DFT results

Compound, Symmetry, System, experimental value, Method, Result
Sm2O3 (samarium oxide), Immm, -, "Sm2O3 (monoclinic, C2/m): density 7.43 g/cm³", r²SCAN+rVV10, density 6.71 g/cm³; energy above competing phases 119 meV/atom
Ba2 In1 Se5 Y1, Cmc21, -, -, r²SCAN+rVV10, density 5.42 g/cm³; energy above competing phases -9 meV/atom; cohesive energy 4.71 eV/atom
Bi15 Gd16 O48 Sb1, R3, -, -, r2SCAN meta-GGA, density 8.54 g/cm³; cohesive energy 5.42 eV/atom
Pt3S4, R-3m, -, -, r²SCAN+rVV10, density 9.52 g/cm³; energy above competing phases 110 meV/atom; cohesive energy 4.76 eV/atom; states at Fermi level 0.29 per eV per atom
Cu3 In3 O8, P21/c, -, -, r2SCAN meta-GGA, density 6.50 g/cm³; energy above competing phases 32 meV/atom; cohesive energy 4.26 eV/atom
CaEu2Zn, P4/mmm, -, -, r²SCAN+rVV10, density 5.08 g/cm³; energy above competing phases 3 meV/atom; cohesive energy 2.32 eV/atom; states at Fermi level 1.05 per eV per atom
SrGa2O(BO3)2, R-3c, -, -, r2SCAN meta-GGA, density 3.41 g/cm³; energy above competing phases 45 meV/atom; cohesive energy 5.84 eV/atom
rock-salt scandium monoselenide, -, without spin polarization, -, r2SCAN meta-GGA, density 5.06 g/cm³; cohesive energy 5.08 eV/atom; states at Fermi level 0.599 per eV per atom
Hf1 O4 Sn1, Cmmm, -, -, r²SCAN+rVV10, density 8.15 g/cm³; energy above competing phases 33 meV/atom; cohesive energy 6.47 eV/atom
ordered Hf0.5Ti2.5C2, C2/m, -, -, r2SCAN meta-GGA, density 6.10 g/cm³; energy above competing phases 94 meV/atom; cohesive energy 6.84 eV/atom; states at Fermi level 0.57 per eV per atom
rock-salt manganese telluride, -, -, "MnTe (P63/mmc): cohesive energy 585 kJ/mol (heats of formation); MnTe (hexagonal, P63/mmc): density 6 g/cm³ (298 K)", r2SCAN meta-GGA, density 6.13 g/cm³; energy above competing phases 92 meV/atom; cohesive energy 3.26 eV/atom
Sb1 Sn2 Te4, C2/m, -, -, r²SCAN+rVV10, density 6.19 g/cm³; energy above competing phases 57 meV/atom; cohesive energy 2.98 eV/atom; states at Fermi level 0.35 per eV per atom
Ca1 Ge1 N2, I-42d, -, -, r²SCAN+rVV10, density 4.49 g/cm³; energy above competing phases -143 meV/atom; cohesive energy 4.82 eV/atom
Ga1 Sr2, Pnma, -, -, r²SCAN+rVV10, density 3.45 g/cm³; energy above competing phases 8 meV/atom; cohesive energy 2.64 eV/atom; states at Fermi level 0.46 per eV per atom
Li2CaGeO4 (lithium calcium germanate), I-42m, -, -, r²SCAN+rVV10, density 3.71 g/cm³; energy above competing phases -23 meV/atom; cohesive energy 5.11 eV/atom
Hg1 Rb2 Se2, Pbam, -, -, r²SCAN+rVV10, density 4.97 g/cm³; energy above competing phases -34 meV/atom; cohesive energy 2.57 eV/atom